First-principles data

transition-state theory on rev-vdW-DF2//r²SCAN+rVV10 (no better than guessing on published processes) run on clean TiN(100) vs. amorphous Si3N4 (4.3 NH2/nm², 4.3 NH/nm²), initial uptake of bis(ethylcyclopentadienyl)ruthenium after the inhibitor bis(dimethylamino)dimethylsilane (100 Pa; a full layer wherever it stays), gas-phase precursor at a pressure of 10 Pa (remark: this method missed its lab check on sticking probabilities; first steps on ideal surfaces, not a film's selectivity; one patch of a glass that a learned potential made; the limits are for a further step that takes 1 s or no time; the slab has a lower form; this approach missed its lab check on selectivity; uptake on Si3N4 is rough; uptake on TiN(100) is rough) finished: lower-bound log₁₀ uptake-rate ratio, TiN(100)/Si3N4, at 150 °C = 14.8, lower-bound log₁₀ uptake-rate ratio, TiN(100)/Si3N4, at 250 °C = 12.1, lower-bound log₁₀ uptake-rate ratio, TiN(100)/Si3N4, at 350 °C = 10.2, upper-bound log10 uptake-rate ratio TiN(100)/Si3N4 at 150 °C = 18.7, upper-bound log10 uptake-rate ratio TiN(100)/Si3N4 at 250 °C = 15.2, upper-bound log10 uptake-rate ratio TiN(100)/Si3N4 at 350 °C = 12.9